First-principles data

Compound & Symmetry & Case & Method & Remark & Result \\
\hline
indium monosulfide & Fm-3m, no. 225 & - & r2SCAN & - & second-order elastic constant C$_{44}$ 18.59 GPa; Poisson's ratio from the Hill-averaged bulk and shear moduli 0.421; v$_L$ (polycrystal) 3.853 km/s; polycrystalline transverse sound velocity 1.427 km/s; Debye temperature from elastic constants 171.2 K \\
Ba$_8$Pb$_2$AsP & Amm2, no. 38 & - & MACE-MPA-0 (machine-learned potential) & - & formation energy per atom -0.58 eV per atom \\
Hf2ZrTiO8 & P-42m & -1.2% biaxial strain in the (001) plane & r2SCAN & doubtful & harmonic mean of the directional hole effective masses 2.592 mₑ; E$_{strain}$ 4.857 meV atom⁻¹ \\
PtNiGe$_3$ & P3m1, no. 156 & - & SevenNet-0 (machine-learned potential) & - & volume per atom 16.4 Å³ per atom \\
ordered Sc$_{0.5}$Al$_{0.5}$N & I4$_1$/amd, no. 141 & - & PBEsol & - & formation energy per atom -1.62 eV per atom \\
B20 cobalt monogermanide & - & - & PBEsol & - & formation energy per atom -0.30 eV per atom \\
CSi$_2$ & P3m1, no. 156 & - & r2SCAN & - & K$_0$ 148 GPa \\
LuIn$_3$ & Pm-3m, no. 221 & lattice fixed to that of LaIn$_3$ & LDA & doubtful & DOS within ~0.2 eV of E$_F$ 0.410 states/eV per atom; average electron speed at the Fermi level 7.966 10⁵ m/s \\